Calculated properties

rev-vdW-DF2 run on Al(C2H5)(acac) on Al/Ru-terminated RuAl(110), acac: acetylacetonate finished: d(Al–C) in the adsorbate = 1.97 Å, r_max(C–C), adsorbate-internal bonds = 1.53 Å, d(C–H) in the adsorbate = 1.21 Å, maximum Al-O bond length within the adsorbate = 1.89 Å, maximum C-O bond length within the adsorbate = 1.42 Å